Relaxed structures from a DFT study of O on P's site at the Ga core of the Lomer edge dislocation in GaP (F-43m)

They can include metastable forms and reference structures, such as a clean host or a free molecule. Learned potentials proposed many of the starting structures, and made any amorphous part.

The defect in the dipole's cell (Ga280OP279, charge -1), relaxed in r2SCAN:
560
Lattice="19.1433 -19.3605 -1.9294 19.1434 19.3605 1.9258 0 0 15.4207" pbc="T T T"
Ga 19.166 -17.295 -0.001
P 21.186 -15.915 -0.003
P 17.379 -15.843 0.001
Ga 19.662 -11.753 0
Ga 23.493 -11.805 -0.003
Ga 15.91 -11.672 0.002
Ga 12.145 -11.517 0.004
P 25.489 -10.466 -0.004
P 21.599 -10.376 0
P 10.207 -10.259 0.005
P 14.075 -10.264 0.005
P 17.816 -10.325 0.001
Ga 8.313 -6.393 -0.012
Ga 12.123 -6.44 0.023
Ga 15.852 -6.286 -0.008
Ga 19.591 -6.211 -0.001
Ga 23.459 -6.2 -0.002
Ga 27.388 -6.144 -0.002
Ga 31.31 -6.145 -0.003
P 10.242 -5.141 0.003
P 6.469 -5.018 -0.003
P 13.916 -5 0.011
P 17.643 -4.83 0.002
P 21.465 -4.82 -0.001
P 25.362 -4.773 0
P 33.334 -4.773 -0.004
P 29.349 -4.697 -0.001
Ga 9.043 -1.216 -0.032
Ga 5.35 -0.783 0.002
Ga 15.103 -0.777 0.011
Ga 1.474 -0.707 0.001
Ga 18.951 -0.706 0.003
Ga 22.843 -0.663 0.001
Ga 35.861 -0.663 -0.003
Ga 26.771 -0.585 -0.001
Ga 31.925 -0.584 -0.001
P 18.782 -18.64 1.926
Ga 17.598 -14.492 1.929
Ga 21.394 -14.547 1.925
P 23.407 -13.204 1.923
P 19.552 -13.118 1.928
P 15.837 -12.992 1.931
Ga 10.203 -8.974 1.934
Ga 14.073 -8.976 1.935
Ga 17.817 -8.981 1.925
Ga 21.605 -8.986 1.926
Ga 25.485 -9.033 1.924
P 8.286 -7.687 1.919
P 12.141 -7.719 1.945
P 15.932 -7.606 1.924
P 19.688 -7.581 1.927
P 23.536 -7.608 1.926
P 27.411 -7.582 1.925
Ga 10.226 -3.891 1.949
Ga 6.588 -3.702 1.92
Ga 17.478 -3.476 1.934
Ga 21.302 -3.445 1.929
Ga 25.245 -3.368 1.928
Ga 33.457 -3.368 1.924
Ga 29.35 -3.251 1.926
P 8.48 -2.427 1.911
P 11.985 -2.442 1.901
P 4.927 -2.122 1.925
P 15.504 -2.13 1.93
P 19.294 -2.058 1.929
P 23.157 -2.03 1.928
P 35.548 -2.03 1.924
P 27.166 -1.926 1.926
P 31.535 -1.926 1.926
Ga 7.874 1.836 1.924
Ga 12.526 1.777 1.894
Ga 3.888 2.019 1.927
Ga 16.526 2.015 1.925
Ga 20.393 2.065 1.927
Ga 24.151 2.129 1.927
Ga 34.547 2.128 1.927
Ga 27.697 2.557 1.929
Ga 31 2.556 1.926
P 10.208 2.976 1.919
P 5.998 3.326 1.921
P 14.396 3.293 1.899
P 18.369 3.442 1.926
P 22.177 3.521 1.926
P 25.754 3.768 1.928
P 32.943 3.767 1.928
P 29.349 4.108 1.929
Ga 8.27 7.415 1.925
Ga 12.144 7.416 1.924
Ga 16.061 7.551 1.924
Ga 19.891 7.604 1.925
Ga 23.65 7.697 1.926
Ga 27.411 7.845 1.928
P 10.206 8.875 1.925
P 14.067 8.893 1.925
P 17.954 8.981 1.924
P 21.737 9.032 1.926
P 25.487 9.107 1.925
Ga 19.959 13.146 1.925
Ga 23.688 13.056 1.924
Ga 16.094 13.159 1.926
P 18.085 14.539 1.926
P 21.905 14.526 1.925
Ga 13.856 -3.727 1.961
P 6.466 -5.015 3.847
Ga 8.998 -1.181 3.844
Ga 11.418 -1.177 3.827
P 7.427 0.518 3.849
P 12.995 0.511 3.845
Ga 10.21 4.452 3.848
Ga 6.154 4.715 3.85
Ga 14.248 4.696 3.834
P 8.249 5.964 3.85
P 12.164 5.963 3.847
P 16.141 6.142 3.843
Ga 25.499 10.403 3.849
Ga 19.161 -17.294 3.854
P 21.18 -15.911 3.854
P 17.376 -15.841 3.857
Ga 19.662 -11.752 3.855
Ga 23.494 -11.807 3.851
Ga 15.912 -11.671 3.859
Ga 12.145 -11.514 3.86
P 25.49 -10.467 3.851
P 21.6 -10.377 3.854
P 10.205 -10.259 3.862
P 14.078 -10.264 3.862
P 17.816 -10.322 3.855
Ga 8.294 -6.415 3.858
Ga 12.127 -6.422 3.867
Ga 15.882 -6.31 3.866
Ga 19.605 -6.216 3.857
Ga 23.467 -6.203 3.854
Ga 27.391 -6.144 3.853
Ga 31.311 -6.146 3.851
P 10.213 -5.169 3.868
P 13.961 -5.03 3.882
P 17.664 -4.837 3.859
P 21.479 -4.824 3.855
P 25.37 -4.774 3.855
P 33.333 -4.773 3.851
P 29.352 -4.697 3.853
Ga 5.319 -0.782 3.854
Ga 15.103 -0.789 3.854
Ga 1.46 -0.706 3.856
Ga 18.96 -0.706 3.856
Ga 22.849 -0.664 3.856
Ga 35.854 -0.663 3.853
Ga 26.776 -0.585 3.854
Ga 31.922 -0.584 3.854
P 3.518 0.674 3.855
P 16.899 0.671 3.854
P 20.779 0.721 3.856
P 24.65 0.811 3.855
P 34.051 0.809 3.855
P 28.231 1.285 3.858
P 30.466 1.285 3.855
Ga 18.16 4.81 3.852
Ga 21.959 4.873 3.853
Ga 25.655 5.087 3.856
Ga 33.043 5.085 3.856
Ga 29.349 5.351 3.857
P 20.001 6.241 3.852
P 23.721 6.374 3.854
P 27.418 6.567 3.857
P 31.281 6.566 3.858
Ga 10.207 10.323 3.853
Ga 14.071 10.326 3.853
Ga 17.948 10.37 3.852
Ga 21.732 10.371 3.853
P 23.615 11.742 3.851
P 12.145 11.777 3.854
P 16.019 11.751 3.853
P 19.864 11.774 3.853
Ga 18.262 15.916 3.854
Ga 22.091 15.885 3.853
P 20.274 17.303 3.853
P 18.78 -18.641 5.782
Ga 17.598 -14.49 5.785
Ga 21.391 -14.543 5.782
P 23.404 -13.201 5.781
P 19.548 -13.112 5.787
P 15.837 -12.99 5.788
Ga 10.206 -8.969 5.789
Ga 14.073 -8.973 5.79
Ga 17.828 -8.991 5.79
Ga 21.61 -8.989 5.783
Ga 25.488 -9.034 5.779
P 8.275 -7.702 5.787
P 12.144 -7.71 5.793
P 15.947 -7.621 5.796
P 19.695 -7.586 5.785
P 23.54 -7.61 5.782
P 27.413 -7.582 5.78
Ga 10.208 -3.88 5.784
Ga 6.571 -3.709 5.776
Ga 13.845 -3.709 5.799
Ga 17.48 -3.478 5.785
Ga 21.304 -3.446 5.783
Ga 25.247 -3.369 5.783
Ga 33.455 -3.368 5.779
Ga 29.35 -3.251 5.781
P 8.453 -2.428 5.769
P 11.963 -2.428 5.759
P 4.913 -2.124 5.78
P 15.504 -2.126 5.783
P 19.294 -2.058 5.783
P 23.159 -2.03 5.784
P 35.544 -2.03 5.78
P 27.166 -1.926 5.782
P 31.534 -1.926 5.782
Ga 7.856 1.839 5.775
Ga 12.55 1.844 5.766
Ga 3.88 2.022 5.782
Ga 16.533 2.02 5.779
Ga 20.398 2.069 5.783
Ga 24.153 2.13 5.783
Ga 34.545 2.129 5.783
Ga 27.697 2.558 5.786
Ga 31 2.558 5.782
P 10.207 2.983 5.776
P 5.989 3.334 5.78
P 14.422 3.329 5.774
P 18.375 3.445 5.782
P 22.181 3.525 5.783
P 25.755 3.77 5.784
P 32.943 3.769 5.784
P 29.349 4.11 5.785
Ga 8.27 7.414 5.778
Ga 12.145 7.413 5.776
Ga 16.056 7.541 5.776
Ga 19.89 7.603 5.78
Ga 23.65 7.697 5.781
Ga 27.409 7.845 5.785
P 10.207 8.873 5.779
P 14.067 8.891 5.779
P 17.95 8.975 5.778
P 21.736 9.032 5.78
P 25.486 9.109 5.779
Ga 19.956 13.145 5.78
Ga 23.686 13.059 5.777
Ga 16.093 13.159 5.781
P 18.082 14.538 5.781
P 21.899 14.525 5.779
Ga 19.163 -17.295 7.71
P 21.182 -15.913 7.709
P 17.378 -15.842 7.712
Ga 23.493 -11.805 7.709
Ga 15.911 -11.67 7.716
Ga 19.66 -11.749 7.718
Ga 12.145 -11.512 7.717
P 25.489 -10.466 7.708
P 21.599 -10.375 7.713
P 10.206 -10.255 7.718
P 14.077 -10.261 7.718
P 17.813 -10.317 7.726
Ga 8.295 -6.412 7.715
Ga 12.124 -6.419 7.716
Ga 15.874 -6.303 7.723
Ga 19.604 -6.215 7.712
Ga 23.466 -6.203 7.709
Ga 27.391 -6.145 7.708
Ga 31.311 -6.146 7.707
P 10.212 -5.162 7.71
P 6.461 -5.019 7.704
P 13.952 -5.017 7.729
P 17.662 -4.837 7.713
P 21.478 -4.823 7.711
P 25.369 -4.774 7.71
P 33.332 -4.774 7.707
P 29.351 -4.697 7.708
Ga 8.988 -1.176 7.688
Ga 11.408 -1.161 7.665
Ga 5.311 -0.784 7.705
Ga 15.102 -0.783 7.703
Ga 1.456 -0.707 7.71
Ga 18.96 -0.706 7.709
Ga 22.849 -0.664 7.711
Ga 35.853 -0.663 7.708
Ga 26.776 -0.585 7.71
Ga 31.921 -0.585 7.71
P 7.418 0.52 7.704
P 12.994 0.52 7.696
P 3.514 0.674 7.709
P 16.899 0.674 7.708
P 20.779 0.721 7.711
P 24.65 0.81 7.71
P 34.05 0.808 7.71
P 28.231 1.285 7.713
P 30.466 1.285 7.709
Ga 10.208 4.458 7.7
Ga 6.151 4.718 7.708
Ga 14.254 4.711 7.705
Ga 18.162 4.81 7.71
Ga 21.961 4.877 7.711
Ga 25.655 5.087 7.713
Ga 33.043 5.088 7.712
Ga 29.349 5.353 7.713
P 8.248 5.967 7.707
P 12.164 5.967 7.706
P 16.147 6.149 7.71
P 20.002 6.241 7.709
P 23.723 6.38 7.713
P 27.417 6.568 7.714
P 31.281 6.569 7.715
Ga 10.208 10.322 7.707
Ga 14.071 10.326 7.707
Ga 17.946 10.368 7.705
Ga 21.731 10.372 7.707
Ga 25.49 10.394 7.712
P 23.613 11.743 7.705
P 12.146 11.777 7.708
P 16.018 11.751 7.707
P 19.862 11.773 7.707
Ga 18.257 15.915 7.709
Ga 22.082 15.883 7.707
P 20.266 17.302 7.708
P 18.785 -18.642 9.637
Ga 17.598 -14.492 9.64
Ga 21.395 -14.547 9.637
P 23.407 -13.203 9.637
P 19.552 -13.118 9.641
P 15.837 -12.992 9.642
Ga 10.206 -8.968 9.646
Ga 14.071 -8.97 9.645
Ga 21.602 -8.985 9.641
Ga 25.484 -9.032 9.636
P 12.142 -7.709 9.641
P 19.684 -7.579 9.643
P 23.534 -7.607 9.639
P 27.41 -7.581 9.635
Ga 10.218 -3.881 9.627
Ga 6.569 -3.713 9.631
Ga 17.481 -3.477 9.637
Ga 21.301 -3.445 9.638
Ga 25.245 -3.369 9.638
Ga 33.455 -3.369 9.635
Ga 29.349 -3.251 9.636
P 8.459 -2.434 9.615
P 11.974 -2.424 9.604
P 4.916 -2.123 9.635
P 15.508 -2.123 9.632
P 19.292 -2.056 9.638
P 23.156 -2.03 9.639
P 35.545 -2.03 9.635
P 27.165 -1.926 9.638
P 31.534 -1.927 9.637
Ga 7.859 1.838 9.627
Ga 12.538 1.836 9.617
Ga 3.882 2.021 9.636
Ga 16.528 2.015 9.636
Ga 20.394 2.066 9.639
Ga 24.151 2.129 9.638
Ga 34.546 2.128 9.638
Ga 27.696 2.557 9.641
Ga 31 2.557 9.637
P 10.207 2.986 9.632
P 5.992 3.333 9.637
P 14.412 3.321 9.642
P 18.37 3.443 9.639
P 22.177 3.522 9.638
P 25.754 3.768 9.64
P 32.943 3.767 9.639
P 29.348 4.108 9.639
Ga 8.27 7.416 9.635
Ga 12.144 7.418 9.633
Ga 16.062 7.552 9.635
Ga 19.892 7.605 9.636
Ga 23.654 7.703 9.643
Ga 27.411 7.848 9.641
P 10.207 8.875 9.635
P 14.068 8.894 9.636
P 17.955 8.982 9.635
P 21.738 9.033 9.636
P 25.491 9.116 9.649
Ga 19.954 13.143 9.635
Ga 23.682 13.056 9.634
Ga 16.092 13.158 9.636
P 18.08 14.537 9.636
P 21.896 14.524 9.635
Ga 17.807 -8.969 9.655
P 8.296 -7.669 9.665
P 15.921 -7.588 9.671
Ga 13.857 -3.71 9.656
Ga 11.33 -1.047 11.365
Ga 19.166 -17.295 11.565
P 21.186 -15.915 11.565
P 17.379 -15.843 11.567
Ga 19.662 -11.753 11.567
Ga 23.493 -11.805 11.564
Ga 15.909 -11.672 11.569
Ga 12.145 -11.517 11.569
P 25.489 -10.466 11.562
P 21.598 -10.376 11.566
P 10.207 -10.259 11.57
P 14.075 -10.264 11.571
P 17.815 -10.325 11.57
Ga 8.335 -6.365 11.596
Ga 12.127 -6.429 11.564
Ga 15.826 -6.256 11.605
Ga 19.587 -6.21 11.571
Ga 23.457 -6.2 11.566
Ga 27.387 -6.144 11.564
Ga 31.31 -6.145 11.562
P 10.27 -5.097 11.597
P 6.467 -5.022 11.557
P 13.885 -4.947 11.632
P 17.637 -4.826 11.572
P 21.462 -4.82 11.568
P 25.361 -4.773 11.566
P 33.333 -4.773 11.562
P 29.349 -4.697 11.563
Ga 8.929 -1.226 11.564
Ga 5.317 -0.785 11.562
Ga 15.103 -0.797 11.556
Ga 1.463 -0.707 11.566
Ga 18.947 -0.707 11.566
Ga 22.841 -0.664 11.566
Ga 35.856 -0.663 11.563
Ga 26.771 -0.585 11.565
Ga 31.923 -0.585 11.565
P 7.429 0.526 11.565
P 13.004 0.5 11.583
P 3.521 0.674 11.566
P 16.889 0.671 11.569
P 20.77 0.718 11.568
P 24.644 0.808 11.566
P 34.053 0.808 11.565
P 28.23 1.283 11.568
P 30.466 1.283 11.564
Ga 10.211 4.461 11.559
Ga 6.155 4.718 11.565
Ga 14.256 4.718 11.563
Ga 18.162 4.813 11.565
Ga 21.959 4.874 11.565
Ga 25.656 5.086 11.567
Ga 33.043 5.085 11.567
Ga 29.349 5.35 11.567
P 8.25 5.967 11.563
P 12.165 5.971 11.561
P 16.148 6.154 11.563
P 20.002 6.242 11.564
P 23.721 6.374 11.567
P 27.418 6.566 11.567
P 31.281 6.565 11.568
Ga 10.206 10.324 11.564
Ga 14.071 10.328 11.564
Ga 17.949 10.372 11.564
Ga 21.733 10.37 11.564
Ga 25.508 10.414 11.578
P 23.616 11.741 11.562
P 12.145 11.778 11.564
P 16.019 11.752 11.564
P 19.866 11.776 11.565
Ga 18.258 15.915 11.564
Ga 22.084 15.881 11.562
P 20.269 17.302 11.564
P 18.792 -18.643 13.492
Ga 17.598 -14.492 13.495
Ga 21.395 -14.546 13.492
P 23.406 -13.203 13.49
P 19.552 -13.118 13.494
P 15.836 -12.993 13.496
Ga 10.21 -8.972 13.498
Ga 14.067 -8.975 13.499
Ga 17.819 -8.984 13.495
Ga 21.605 -8.987 13.494
Ga 25.485 -9.032 13.49
P 8.287 -7.693 13.494
P 12.142 -7.707 13.5
P 15.932 -7.613 13.499
P 19.687 -7.582 13.495
P 23.535 -7.608 13.492
P 27.41 -7.581 13.49
Ga 10.366 -3.802 13.532
Ga 6.606 -3.732 13.483
Ga 17.383 -3.48 13.498
Ga 21.26 -3.443 13.494
Ga 25.229 -3.368 13.493
Ga 33.459 -3.367 13.49
Ga 29.346 -3.251 13.492
P 8.521 -2.465 13.483
P 4.963 -2.126 13.493
P 15.354 -2.122 13.501
P 19.219 -2.063 13.495
P 23.127 -2.033 13.494
P 35.554 -2.031 13.49
P 27.152 -1.927 13.492
P 31.536 -1.926 13.492
Ga 7.874 1.843 13.496
Ga 12.546 1.843 13.497
Ga 3.888 2.021 13.494
Ga 16.529 2.021 13.494
Ga 20.394 2.067 13.494
Ga 24.151 2.129 13.493
Ga 34.547 2.128 13.493
Ga 27.697 2.556 13.496
Ga 31 2.556 13.492
P 10.213 2.988 13.487
P 5.999 3.33 13.493
P 14.417 3.327 13.489
P 18.372 3.445 13.492
P 22.178 3.522 13.492
P 25.754 3.768 13.494
P 32.943 3.766 13.494
P 29.349 4.107 13.494
Ga 8.27 7.416 13.491
Ga 12.144 7.418 13.491
Ga 16.061 7.552 13.491
Ga 19.891 7.605 13.491
Ga 23.65 7.697 13.493
Ga 27.412 7.845 13.495
P 10.206 8.876 13.491
P 14.067 8.895 13.492
P 17.954 8.981 13.491
P 21.737 9.032 13.492
P 25.487 9.106 13.494
Ga 19.96 13.146 13.492
Ga 23.686 13.052 13.489
Ga 16.094 13.159 13.492
P 18.085 14.538 13.493
P 21.906 14.526 13.492
Ga 13.597 -3.609 13.572
O 11.924 -2.672 13.737
Ga 11.474 -1.367 15.277
P 12.973 0.427 15.358
P 7.482 0.504 15.415
P 3.541 0.669 15.419
P 16.9 0.673 15.419
P 20.773 0.717 15.42
P 24.646 0.809 15.42
P 34.056 0.808 15.42
P 28.231 1.283 15.423
P 30.467 1.283 15.42
Ga 10.209 4.457 15.419
Ga 6.154 4.718 15.42
Ga 14.256 4.714 15.416
Ga 18.161 4.812 15.42
Ga 21.959 4.873 15.42
Ga 25.655 5.086 15.421
Ga 33.043 5.084 15.421
Ga 29.35 5.35 15.422
P 8.249 5.967 15.418
P 12.165 5.968 15.416
P 16.147 6.152 15.418
P 20.002 6.241 15.419
P 23.721 6.374 15.42
P 27.418 6.566 15.422
P 31.281 6.565 15.423
Ga 10.206 10.324 15.419
Ga 14.071 10.328 15.419
Ga 17.948 10.372 15.418
Ga 21.732 10.37 15.419
Ga 25.497 10.401 15.418
P 23.615 11.741 15.418
P 12.145 11.778 15.419
P 16.019 11.752 15.419
P 19.865 11.775 15.419
Ga 18.27 15.916 15.42
Ga 22.111 15.885 15.419
P 20.289 17.301 15.42
